With RPBE ΔSCF on r2SCAN+rVV10 geometries, we obtain for an N atom (bonded to H and 2 C, and to Ir of the surface) of intact adsorbed pyrrole on bare Ir(111) surface (adsorbed at a surface density of 0.98 × 10¹⁴ per cm²) (remark: not checked against measurements) a core-level N 1s binding-energy shift (relative to N bonded to H and 2 C in gaseous pyrrole, after adding the adsorbate-free surface's work function) of -0.44 eV.

Calculations on an N atom (in C4H12N2Si; bonded to 2 C and Si) of reacted SiH2(NMe2)2 (split into C4H13N2Si (on Ru) and H (on Ru)) on bare Ru(0001) surface (adsorbed at a surface density of 0.99 × 10¹⁴ per cm²) with RPBE ΔSCF on r2SCAN+rVV10 geometries (remark: not checked against measurements; other products may be lower) yield a core-level N 1s binding-energy shift (relative to N bonded to 2 C and Si in gaseous SiH2(NMe2)2, after adding the adsorbate-free surface's work function) of -0.87 eV.